Simulation summary

ZrOF2 (zirconium oxydifluoride) (Pnna, no. 52) by r²SCAN -> electron occupation of the 4d subshell per zirconium atom 1.6, centre of gravity of the occupied Zr 4d states with respect to the top of the valence band -2.99 eV, electron occupation of the 2p subshell per oxygen atom 4.8, centre of gravity of the occupied O 2p states with respect to the top of the valence band -1.25 eV, electron occupation of the 2p subshell per fluorine atom 5.6, centre of gravity of the occupied F 2p states with respect to the top of the valence band -3.37 eV
ScIn2Sn (P4/mmm, no. 123) by r²SCAN -> maximum ρλ over the transport axes 12.7 ×10⁻¹⁶ Ω m²